DFT results

At the HSE06 (partly with r2SCAN force constants) + T-matrix and Boltzmann transport level, a chlorine interstitial in 3C-silicon carbide (space group F-43m) (charge +1, no free-carrier scattering, 1e20 defects/cm³) (remark: the same calculation in r2SCAN missed its lab check on dopants that give free carriers; the defect's scattering is probably a little low; may not be converged in the phonon mesh; from a small supercell, whose images affect the defect strongly) shows a κ_lat(200 K) of 364 W/m·K, a κ_lat(400 K) of 191 W/m·K and a κ_lat(600 K) of 135 W/m·K.